[SCAN] Cs4SSe (R-3m), neutral Cs vacancy (10-fold site), 24-atom cell: net spin magnetisation per cell = 1 Bohr magnetons, maximum site-projected spin moment = 0.094 Bohr magnetons